Calculated properties

the reaction Co(tmeda)Cl2* → Co(CH3N(CH3)CH2CHN(CH3)CH3)Cl2* + H* on Al/Co-terminated CoAl(110) (tmeda: tetramethylethylenediamine) was studied in r2SCAN+rVV10//rev-vdW-DF2 (remark: this method puts whole depositions too far uphill; the energy of spin polarization is rev-vdW-DF2's; may be off by tenths of an eV, from the treatment of spin; the slab's lower magnetic state isn't used), where its Δ_rE for separately adsorbed species equals -0.71 eV.

Within RPBE//rev-vdW-DF2, O–Si bond cleavage in adsorbed SiO on Mo(110), leaving O* and Si* (remark: not checked against measurements) is found to have a Δ_rE for separately adsorbed species of -0.95 eV.

Within optB88-vdW//rev-vdW-DF2, the reaction AlHBr* → AlH* + Br* on Al-terminated Al3Ta(110) (remark: this method puts whole depositions too far uphill) is found to have a Δ_rE for separately adsorbed species of 0.39 eV.

the reaction Ti(NH)Br4* → Ti(NH)Br3* + Br* on N/Ti-terminated TiN(100) was studied in optB88-vdW//rev-vdW-DF2 (remark: this method puts whole depositions too far uphill), where its Δ_rE for separately adsorbed species equals -0.90 eV.

Within r2SCAN+rVV10//rev-vdW-DF2, the elementary step SiH4(ads) + Cl(ads) → SiH3(ads) + HCl(ads) on CsCl-type RuSi(110) with Ru/Si termination (remark: not checked against measurements) is found to have a Δ_rE for separately adsorbed species of 0.80 eV.

the reaction Al(N(CH3)2)2* + CuCl* → Al(N(CH3)2)2Cl* + Cu* on Al-terminated θ-CuAl2(001) was studied in r2SCAN+rVV10//rev-vdW-DF2 (remark: this method puts whole depositions too far uphill; the surface itself rearranges), where its Δ_rE for separately adsorbed species equals -0.81 eV.

The reaction [C6H6N]* + MoOCl4 → Cl* + [C6H6N]MoOCl3 at a full inhibitor layer of aniline (bound by aniline + OH* → C6H6N* + H2O; 4.5 per nm²), less one molecule per cell, on amorphous Al2O3 with 7.2 OH per nm² (1.11 nm² cell) was studied in r2SCAN+rVV10 (remark: not checked against measurements; one patch of a glass that a learned potential made; the slab has a lower form), where its ΔE, separated reactants → separated products equals -0.38 eV.

Within rev-vdW-DF2//r2SCAN+rVV10, the reaction Hf(NMe2)4 → Hf(NMe2)3* + NMe2* (Hf(NMe2)4 = tetrakis(dimethylamido)hafnium) at a full inhibitor layer of isopropanol (bound by iPrOH → C3H7O* + ½ H2; 4.0 per nm²), less one molecule per cell, on clean (110) surface of tungsten (1.48 nm² of surface per supercell) (remark: not checked against measurements; a product has no bond to the surface, and might desorb; includes a rearrangement of the surface; the inhibitors move aside, over an unknown barrier) is found to have a reaction energy to the adsorbed products, relative to the separated reactants of -1.00 eV.